r2SCAN+D3(BJ) predicts that Ta5Se2 (I4/mmm) has an atomic volume of 18.7 A^3/atom.
r2SCAN+rVV10 gives a neutral Sn vacancy (3-fold site) in PbCdSn2S4 (Pm) (32-atom cell, from the pure elements) an energy of formation of 0.83 eV.